DFT results

H-free a-SiO_xC_y with 9 at.% C (cell composition Si₄₂C₁₀O₆₄), one CO molecule; rev-vdW-DF2 on r2SCAN+rVV10 geometries (remark: not checked against measurements; the glass is a bond-switching model; for the intact gas, which may also react with the glass); binding energy at the deepest site in the host (free gas as zero, negative if bound, median across 5 cells): -0.33 eV
cubic tantalum metal (Im-3m), freestanding 2.34 nm (110) film, 10 ML thick; PBEsol on rescaled r2SCAN geometries; g(EF), electronic density of states per atom at the Fermi level: 1.31 states/(eV atom)
HfO₂ in the amorphous state, reaction Hf-O + HCl → Hf-Cl + H-O of one molecule with one Hf-O bond, for one 2.12 Å Hf–O linkage taken as typical, its attacked Hf having 7 bonds to O and its outgoing O bridging 4 Hf at 97°, 103° and 104° to the linkage; r2SCAN+rVV10 (remark: a learned potential made the glass; other bonds change too; the molecule falls apart with no barrier; the attacked bond doesn't fully break; includes a lasting rearrangement of the glass); zero-point contribution to the energy of reaction (referenced to the isolated molecule and pristine glass): 0.16 eV
hexagonal indium(III) nitride (P6₃mc), deformation-type intrinsic stacking fault (I2) on (0001), 10×10²⁰ e⁻/cm³ in the conduction band; LDA on r2SCAN geometries (remark: not checked against measurements); fault energy per unit area: 57.3 mJ/m²
non-crystalline SiO₂ with 4.1 surface OH per nm², reaction OH* + EtSH → SEt* + H2O (surface group's replacement), slab model with a 1.45 nm² lateral cell; RPBE//r2SCAN+rVV10 (remark: not checked against measurements; one patch of a glass that a learned potential made); pre-reaction adsorption energy, negative when bound: -0.13 eV; energy of the separated products relative to the separated reactants: 0.70 eV; energy of the separated products relative to the separated reactants, at the best site found: 0.55 eV; E(adsorbed products) − E(separated reactants), before desorption: 0.69 eV; desorption energy of the gas-phase product: 0.02 eV
adsorbed rhodium cluster of 6 atoms on single-layer MoS₂, unreacted on the surface; rev-vdW-DF2 (remark: the same calculation in r2SCAN+rVV10 missed its lab check; the flat form isn't level); energy of the heaped or upright form less the flat-lying form: -0.41 eV
cyclo[CH(SiH)CHCHCHCH] adsorbed on Si-terminated hexagonal MoSi2(10-11); r2SCAN+rVV10//rev-vdW-DF2 (remark: the same calculation in rev-vdW-DF2 missed its lab check); ΔE_form with SiH₄, CH₄ and H₂ gases as the energy reference: 4.75 eV
TaHF₄ → TaF₄ + H (gas phase); B2GP-PLYP-D3(BJ)//ωB97X-D3(BJ) (remark: not checked against measurements); BDE(0 K): 2.87 eV